1. reactant complex of the gas-phase abstraction Ti(N(CH3)2)3Cp + H → Ti(CH3NCH2)(N(CH3)2)2Cp + H2, doublet state: PW6B95-D3(BJ)//ωB97X-D3(BJ) (remark: not checked against measurements) enthalpy at 298 K with respect to the infinitely separated reactants -0.9 kJ mol⁻¹